First-principles data

crystal & system & theory & remark & result \\
\hline
the reaction SiH2OC(CF3)(CHC(CF3)(O))* → hfac* + SiH2* on Rh(211) & hfac: hexafluoroacetylacetonate & optB88-vdW//rev-vdW-DF2 & not checked against measurements & reaction energy (each species adsorbed separately) -0.39 eV \\
amorphous MoO$_{3}$ with 4.1 OH/nm² (model of the native oxide on Mo) & reaction [C4H9O3P]H* + HfCl4 → [C4H9O3P]HfCl3* + HCl at a full inhibitor layer of butylphosphonic acid (bound by BuPO3H2 + OH* → PC4H10O3* + H2O; 3.4 per nm²), less one molecule per cell,, surface cell area 1.46 nm² & r2SCAN+rVV10 & not checked against measurements; one patch of a glass that a learned potential made; the reference layer relaxed to a lower form & reaction energy (from the separated reactants to the adsorbed products) -1.19 eV \\
reaction Ni(cyclo[CCHCHCHCH])* → Ni* + cyclo[CCHCHCHCH]* on Ni/Si-terminated NiSi(111) & - & optB88-vdW//rev-vdW-DF2 & this method puts whole depositions too far uphill & reaction energy (each species adsorbed separately) 0.18 eV \\
OH/NH-terminated β-Si$_{3}$N$_{4}$(0001) (6.0 OH/nm², 6.0 NH/nm²) & etch step (*N)2SiF2 + HF(g) + NH3(g) → (*N)SiF3 + *NH + NH3(g) (HF breaking the Si-N back bond, with NH3 as the proton's relay; once the site has reacted with 1 HF; the site also has a dative bond to *NH2), cell area 1.50 nm² & r2SCAN+rVV10 & not checked against measurements; the surface is metastable, as it has a lower form & reaction energy (from the separated reactants to the separated products) -0.90 eV; reaction energy (from the separated reactants to the adsorbed products, before desorption) -1.54 eV \\